crystal & symmetry & case & functional & remark & result \\
\hline
[Sr(C3H3O4)(H2O)6]+ (solvent: water) & - & dodecahedral, singlet, ligand bound by 2 carboxyl O, protonated at carboxyl O; ligand, in any protonation state: malonate & ωB97M-V/SMD//B3LYP-D4 with no outer waters & - & IAO charge on Sr 1.78 e; q_IAO(malonate) -0.93 e; mean IAO fragment charge per aquo ligand 0.03 e; IAO charge on the most positive H 0.426 e \\
wurtzite ZnO with Al on 8.33% of the cation sites and compensating vacancies on 4.17% of the cation sites & - & stress-free, one quasi-random Zn42Al4O48 cell, lowest unconstrained path found for polarization reversal in 48 formula units & HSE06 on r²SCAN+rVV10 geometries & not checked against measurements & activation barrier for ferroelectric switching 39.5 meV per formula unit \\
beta-gallium sesquioxide & C2/m & S substitutional on O (S_O), charge +1, spin 1/2, on the O site with 3 Ga at a mean 1.91 Å, about C1 symmetry, nucleus: O with 3 Ga at 1.85 to 1.92 Å, 3.24 Å from the atom with the most spin & DD-PBE0 on HSE06 geometries & this charge is never the stable one & isotropic ¹⁷O hyperfine constant A_iso -11.0 MHz; anisotropic part b of the ¹⁷O hyperfine interaction (A∥ = a_iso + 2b) -4.76 MHz; ¹⁷O C_Q 6.91 MHz; atomic spin population (Voronoi partitioning) 0.029 electrons \\
hydroxylated m-HfO2(-111) with 2.3 terminal and 2.3 bridging OH groups per nm² & - & band of the antisymmetric Si-C stretch of CH3 bonded to Si (mixed with the rock of CH3 bonded to Si; 2 modes per cell) at the reacting site after the step O-H* + SiMe3(NMe2) → O-SiMe3* + HNMe2, 1.3 nm² surface cell & rev-vdW-DF2 & not checked against measurements; the product may have lower forms & infrared intensity I_⊥ (per cell, field perpendicular to the surface plane) 0.3 km/mol \\
Ir & Fm-3m & cleavage through a sheet of Se on Ir sites in the (111) plane, 3.91 Se per nm² or 1 per 4 primitive cells of the plane, neutral cell, cut between atomic planes 2.22 Å apart, with Se on the relaxed surface after cleaving & r2SCAN & - & work function φ (of the face with Se) 5.10 eV \\
V_Si near the SiO2/Si0.75Ge0.25(001) interface (Si0.75Ge0.25 pseudomorphic to Si) & - & in the Si0.75Ge0.25, 3.5 Å away from interface 1 & HISS & one site in one model; one charge is only metastable; a nearby site is lower; a lower state of another sort isn't counted; includes a wider rearrangement of the stack; the same calculation in HSE06 missed its lab check & thermodynamic charge transition level ε(+1/0) referenced to the Si0.75Ge0.25 valence band maximum -0.22 eV \\
InP(110) clean surface & - & reaction ZnEt2 → ZnEt* + Et* (dissociative adsorption), 1.47 nm² supercell & r²SCAN+rVV10 & - & zero-point correction to E_a from the adsorbed state 0.01 eV; zero-point energy correction to the transition-state energy relative to the separated reactants -0.02 eV; ZPE shift of the initial-state adsorption energy (before reaction) -0.03 eV; ZPE correction to the reaction energy, separated reactants → product 0.01 eV \\
amorphous 10:1:1 indium-gallium-zinc oxide & - & In atom (bonded to 5 O; 2.93 Å from the defect) at interstitial H (charge -1; as a hydroxyl; nearest metals Ga at 2.5 Å, In at 2.7 Å, In at 2.9 Å, In at 2.9 Å and In at 2.9 Å) & LAK on r²SCAN geometries & such values missed their lab check, which had only other elements; a learned potential made the glass; metals trap two of the electrons, and in HSE06 such forms are almost never as stable as charge +1 & nuclear quadrupole interaction constant C_Q(¹¹⁵In) 321 MHz \\
amorphous In-Ga mixed oxide with a molar In-to-Ga ratio of 1:5 & - & O atom (bonded to 3 Ga; 3.23 Å from the defect) at an O vacancy with two H 4.0 and 5.8 Å away (charge +2; as one H on metal and a hydroxyl; the missing O was bonded to 3 Ga; the metals nearest to the vacant site are Ga at 2.1 Å, Ga at 2.2 Å, Ga at 2.6 Å, Ga at 2.8 Å and Ga at 3.0 Å) & r2SCAN & not checked against measurements; a learned potential made the glass; includes a lasting rearrangement of the glass; without the cell's charged background, about 0.2 eV higher per unit of positive charge; with the core hole its sign may differ & initial-state O 1s core-level binding energy shift relative to the O average in the defect-free film 0.37 eV; defect-induced initial-state shift in the O 1s binding energy of the same atom -0.19 eV \\
CF3C(O)CCOH adsorbed on Rh(100) & - & - & RPBE//rev-vdW-DF2 & the same calculation in rev-vdW-DF2 missed its lab check & adsorption energy (negative values indicate binding) -2.83 eV; E_form using H2O, CH4, HF and H2 gases as references 8.20 eV \\
cubic aluminum monophosphide & - & B in an interstitial position (B_i), in the q = +1 charge state & r2SCAN & - & on-site IFC of B (softest axis) 2.5 eV/Å²; on-site force constant of B along the intermediate principal axis 2.5 eV/Å²; B self-force constant along the stiffest principal axis 41.5 eV/Å² \\
CH2 on Ru(0001) in the presence of preadsorbed Cp (1.9 × 10¹⁴ cm⁻²) & - & supercell area of 1.59 nm² & r²SCAN+rVV10//rev-vdW-DF2 & the same calculation in rev-vdW-DF2 missed its lab check on clean surfaces; the clean surface's cell may differ in width & ΔE_ads relative to the clean surface (positive = weaker adsorption) 0.11 eV \\
N on O's site near the interface of amorphous Al2O3 on amorphous In3GaZn2O8 & - & 0.1 Å into the amorphous In3GaZn2O8 from interface 1, at a site bonded to 1 Al + 1 Ga + 1 In, Fermi level at the VBM of amorphous In3GaZn2O8, against N2 molecules and O2 molecules & HSE06 & one site in one model; includes a wider rearrangement of the stack; not converged with the cell's size; an unsure charge correction; its depth differs with its charge; not checked against measurements & formation energy for a defect charge of +4 -3.85 eV \\
Sn on Zr's site in amorphous Zr41Si11N48 & - & mean over sites & RPBE on r²SCAN geometries & not checked against measurements; a learned potential made the glass; some hops end in hardly any well; sites were chosen for an easy hop of the host's atom & E_m into a neighbouring V_Zr 0.87 eV \\
bare θ-TaN(0001), ending in Ta & - & ordered monolayer of the amine C8H19N (R-NH2 → RNH2*, R = octyl), 1-molecule cell, 4.48 molecules/nm² & r²SCAN+rVV10 on rev-vdW-DF2 geometries & not checked against measurements; the uncoated surface has a lower, rebuilt form & ΔE_rxn per molecule (vs uncoated surface + gas, negative if favourable) -1.78 eV \\
HfSiO4/Si(001) & - & O vacancy (charge 0; 5.7 Å into the amorphous HfSiO4 from the interface; nearest its centre are Si at 1.2 Å, Si at 1.3 Å and O at 2.2 Å) in a stack & PBEsol on HSE06 geometries & atoms' shifts narrowly missed their lab check; one small model of the interface & initial-state shift in the 1s binding energy of one oxygen atom caused by the defect centered 2.6 Å away -0.09 eV; initial-state shift in the 1s binding energy of one oxygen atom caused by the defect centered 2.7 Å away 0.03 eV; initial-state shift in the 4f binding energy of one hafnium atom caused by the defect centered 3.3 Å away -0.03 eV; initial-state shift in the 1s binding energy of one oxygen atom caused by the defect centered 3.4 Å away -0.05 eV; initial-state shift in the 2p binding energy of one silicon atom caused by the defect centered 3.5 Å away 0.00 eV; initial-state shift in the 1s binding energy of one oxygen atom caused by the defect centered 3.7 Å away 0.09 eV \\
Cl_i defect in amorphous Ga-Zn oxide, cation ratio Ga:Zn = 5:1 & - & at a site where it is a chloride anion at net charge -1, Cl bound to neighboring Zn at 2.35 Å and Ga at 2.52 Å, electron chemical potential at the CBM, μ_Cl = ½μ(Cl2) & HISS & a learned potential made the glass; not checked against measurements; one site in one model; includes a lasting rearrangement of the glass & energy of formation for charge state -1 -1.49 eV \\
otherwise H-saturated Si(001)-2×1 with one Ge surface layer & - & band of the antisymmetric Si-H stretch of SiH2 bonded to two Ge (one mode per cell) at the reacting site before the step SiH2* → Si* + H2(g) (bridging the two atoms of one dimer (Ge and Ge)), 2.4 nm² surface cell & PBEsol & - & harmonic frequency 2152 1/cm \\
bilayer of GaSe-type Ga2SSe (S-Ga-Ga-Se from the bottom) on GaS in AbbA CbbC stacking & - & anion positions in capital letters, lowest plane first, strained to remove the lattice mismatch & rev-vdW-DF2 & not checked against measurements & computed band-gap energy 1.82 eV \\
cubic yttrium sesquioxide & Ia-3 & Ge-Ge pair (Ge_Y–Ge_Y), charge -1, spin 1/2, on the Y site with 6 O at a mean 2.28 Å and the Y site with 6 O at a mean 2.28 Å, about C1 symmetry, nucleus: Ge with 3 O at 1.92 to 2.03 Å, part of the defect, 3.73 Å from the atom with the most spin & r²SCAN on HSE06 geometries & this charge is never the stable one; the isotropic part lacks core polarization & ⁷³Ge Fermi contact hyperfine interaction -0.48 MHz; ⁷³Ge anisotropic hf coupling A_aniso (A∥ = A_iso + 2A_aniso) -0.12 MHz \\
gaseous Si(nPr)Cl3 & - & name: trichloro(propyl)silane & binary-encounter-Bethe (BEB) theory on G0W0 levels//ωB97X-D3(BJ) & not checked against measurements & rate coefficient for ionization by electron impact (Maxwell–Boltzmann distribution, k_BT_e = 2 eV) 3e-16 m³/s; rate coefficient for ionization by electron impact (Maxwell–Boltzmann distribution, k_BT_e = 3 eV) 3.2e-15 m³/s; rate coefficient for ionization by electron impact (Maxwell–Boltzmann distribution, k_BT_e = 5 eV) 2.5e-14 m³/s; rate coefficient for ionization by electron impact (Maxwell–Boltzmann distribution, k_BT_e = 10 eV) 1.4e-13 m³/s \\
bare ZnS(110) of the F4̄3m zinc-blende polymorph & - & etch step CH3Cl(g) → CH3 (on 1 S) + Cl (on 1 Zn) (CH3Cl breaking its C-Cl bond), 1.22 nm² supercell & r²SCAN+rVV10 & not checked against measurements & initial-state adsorption energy E_ads (negative values indicate binding) -0.59 eV; reaction energy with the separated reactants as the zero of energy -0.60 eV \\
aluminum-doped α-Ga2O3 (R-3c), 3.12% Ga-site substitution, 1.3×10²¹ cm⁻³ & - & periodically repeated neutral dopants, lattice constants fixed at the undoped r2SCAN values, no SOC & LAK on r²SCAN geometries & the same calculation in HSE06 missed its lab check & computed doping-induced change in the separation of the host-like conduction and valence band edges 0.027 eV \\
NH2O⁻-mediated Ge–Si bond scission in the SiGe model cluster GeH(SiH3)(OH)-SiH3 in water & - & 3 added explicit waters, c(etchant) = 1 mol/L, associative path instead of the lowest path located & ωB97M-V/SMD//B3LYP-D4 & this method missed its lab check; rough, as a constrained structure stands in for a saddle; ωB97M-V's barriers for Ge and SiGe are far above those from measured etch rates & maximum Gibbs energy rise from the reactants or any minimum to a later transition state at 25 °C 82.3 kJ mol⁻¹ \\